Compound & Case & Method & Remark & Shortest adsorbate–surface O–Al distance (O of the adsorbate, Al of the surface) [Å] & h(Ru) of the precursor above the uppermost heavy atom of the unperturbed layer [Å] & net molecular charge in the adsorbed state (Bader partitioning) [e] \\
\hline
amorphous Al2O3 with 7.2 OH per nm² & tricarbonyl(trimethylenemethane)ruthenium adsorbed on a full inhibitor layer of acetic acid (bound by AcOH + OH* → C2H3O2* + H2O; 5.4 per nm²), 1.11 nm² cell & r²SCAN+rVV10 & one patch of a glass that a learned potential made; the reference layer relaxed to a lower form; the slab has a lower form & 3.27 & 2.2 & -0.02 \\